formula, system, functional, length of the new Hf-O bond in the product [Å]
"hydroxylated monoclinic ZrO2(-111), with 4.5 bridging OH per nm²", "reaction O-H* + HfCp2Me2 → O-Hf(C5H5)Me2* + CpH (HfCp2Me2 = bis(cyclopentadienyl)dimethylhafnium), 1.33 nm² cell", r2SCAN+rVV10, 2.03